First-principles data

| compound | case | functional | remark | result |
|---|---|---|---|---|
| cyclic adsorbate cyclo[C(CHCH2)CH(O)CHCHCHCH] on a Ru(10-15) slab | - | r²SCAN+rVV10//rev-vdW-DF2 | the same calculation in rev-vdW-DF2 missed its lab check | formation energy (against CH4(g), H2O(g) and H2(g)) 6.56 eV |
| AlCpI adsorbed on Al-terminated θ-CuAl2(001) | - | rev-vdW-DF2 | this method missed its lab check | formation energy (against Al(s), CH4(g), HI(g) and H2(g)) 3.60 eV |
| CF3CO adsorbed on Rh(111) precovered with 4.0 N per nm² | 1.01 nm² cell | RPBE//rev-vdW-DF2 | the same calculation in rev-vdW-DF2 missed its lab check on clean surfaces | formation energy (against H2O(g), CH4(g), HF(g) and H2(g)) 5.39 eV; change in adsorption energy from the clean surface (positive if weaker) 0.29 eV |
| nitrogen substituting for oxygen in amorphous indium gallium zinc oxide (In:Ga:Zn = 5:1:3) | for E_F at the conduction band minimum and ½N2 and ½O2 reservoirs, at the oxygen site formerly bound to zinc at 1.91 and 1.99 Å and indium at 2.25 Å | DFT-HSE06 | a learned potential made the glass; not checked against measurements, and a related check on crystals missed; one site in one model | formation energy (charge +1) 4.81 eV; formation energy (charge -1) 4.02 eV |
| Mo(cyclo[C(CHCH3)CHCHCHCHCH])(PhEt) adsorbed on Mo(321) | PhEt: ethylbenzene | rev-vdW-DF2 | this method missed its lab check; close to its periodic image, so may depend on the cell's size | formation energy (against Mo(s), CH4(g) and H2(g)) 10.59 eV |
| Mo(HF)(NH)F4 adsorbed on Mo/N-terminated β-Mo2N(001) | - | rev-vdW-DF2 | this method missed its lab check; a bond is so stretched that an adsorbate may be little more than its pieces; some starts fell apart, so it may be short-lived | formation energy (against Mo(s), HF(g), NH3(g) and H2(g)) -4.30 eV |
| CH3C(CH2)NCCH3 on Si-terminated CoSi2(111) | - | r²SCAN+rVV10//rev-vdW-DF2 | the same calculation in rev-vdW-DF2 missed its lab check | formation energy (against CH4(g), NH3(g) and H2(g)) 5.20 eV |
| Al(CH3)2Cl2 on Al-terminated RuAl(100) | - | r²SCAN+rVV10//rev-vdW-DF2 | the same calculation in rev-vdW-DF2 missed its lab check | formation energy (against Al(s), CH4(g), HCl(g) and H2(g)) -3.64 eV |